DFT results

Crystal  Symmetry  Method  Real part of the dielectric constant at a wavelength of 633 nm  Optical dielectric constant (imaginary part, 633 nm)
YAsSe  Pnma  DFT (r2SCAN)  6.1  17
Nb4SrO6  P4/mmm, #123  DFT (r2SCAN)  2.0  13
PdCuTe4  P2/m, #10  r2SCAN+rVV10  -6.3  16
Ga2InAuBa  Imm2, #44  DFT (r2SCAN)  -6.7  16
RuNbTa2  Fm-3m, #225  DFT (r2SCAN)  -6.0  28
Pt3TiY2Ge4  P-4m2, #115  DFT (r2SCAN)  1.4  18
Bi4Pd2Ba3  C2/m, #12  r2SCAN+rVV10  4.6  17
AlY2LaN  P4/mmm, #123  DFT (r2SCAN)  -2.1  18
Au7Ca  Fm-3m, #225  DFT (r2SCAN)  -14  11
NiHfC  P-62m, #189  DFT (r2SCAN)  8.2  14
In3Zn3Hf2  Pmmm, #47  DFT (r2SCAN)  10  29
Ni3La2P  Fmmm, #69  DFT (r2SCAN)  -5.9  20